DFT results

crystal & system & functional & remark & log10(s$_{r}$) at 300 °C, with s$_{r}$ the reactive sticking coefficient without blocking by the layer \\
\hline
reaction Ru(dmpd)2* → Ru(CH3C(CH)CHC(CH2)CH3)(dmpd)* + H* on Ru(10-15) precovered with 11.8 H per nm² & 1.69 nm² cell, dmpd: 2,4-dimethylpentadienyl & harmonic transition-state theory on RPBE//rev-vdW-DF2 & may be too fast, as any rise to the separated fragments isn't counted & -16.1 \\
elementary step Ir(CH$_{2}$CHCH$_{2}$)(CO)$_{3}$* → Ir(CH$_{2}$CHCH)(CO)$_{3}$* + H* on CO-covered Ir(211) with 7.7 preadsorbed CO per nm² & lateral cell area: 1.82 nm² & harmonic transition-state theory on optB88-vdW//rev-vdW-DF2 & the same calculation in rev-vdW-DF2 missed its lab check on clean surfaces' barriers; only an estimate, as no saddle converged; may be too fast, as any rise to the separated fragments isn't counted & 0.0 \\
reaction Rh(EtCp)(cod)* → Rh(cod)* + (EtCp)* on Rh(111) precovered with 7.6 O per nm² & 1.57 nm² cell, cod: 1,5-cyclooctadiene & harmonic transition-state theory on r2SCAN+rVV10//rev-vdW-DF2 & the same calculation in rev-vdW-DF2 missed its lab check on clean surfaces' barriers; the layer has a lower arrangement that the search missed; the layer rearranges into a higher form than its reference, and a lower one may exist; the search may have missed a lower arrangement of the layer; any barrier to entering the layer is left out; the saddle is mainly another motion than the bond's breaking; the slab's lower magnetic state isn't used; may be too fast, as any rise to the separated fragments isn't counted & -0.6 \\